Calculated properties

According to r2SCAN+U+rVV10 shifted to the HSE06 gap, Ni(HSeO3)2·4H2O (C2/c) has an onset of direct absorption at 1 per μm of 5.86 eV, a calculated onset above band gap of 0.06 eV, an onset of direct absorption at 10 per μm of 6.34 eV, a direct absorption at 589 nm of 0.00 per μm and an efficiency of an ideal solar cell 0.5 μm thick by direct absorption of 0.0 %.
According to r2SCAN shifted to the HSE06 gap + SOC, Br6 Cs5 Tl1 (C2/m) has an onset of direct absorption at 1 per μm of 4.75 eV, a calculated onset above band gap of 0.00 eV, an onset of direct absorption at 10 per μm of 4.75 eV, a direct absorption at 589 nm of 0.00 per μm and an efficiency of an ideal solar cell 0.5 μm thick by direct absorption of 0.0 %.